First-principles data

1. a shorted capacitor of tetragonal (P4mm) PbTiO3 (001) between Cu(001) electrodes, 16 cation planes thick, ending in TiO2 below and PbO above, fcc Cu strained to fit the film, abrupt single-domain model, polarized toward the top interface, reached by spontaneous reversal from the opposite polarity, at the interface that the polarization points toward: r2SCAN+rVV10 (remark: not checked against measurements; the electrode is strained by up to 8.7%; the film reconstructed here) areal density of contacts from the film's Pb to the electrode's Cu 6.6 per nm², shortest length of contacts from the film's Pb to the electrode's Cu 2.57 Å, mean length of contacts from the film's Pb to the electrode's Cu 2.57 Å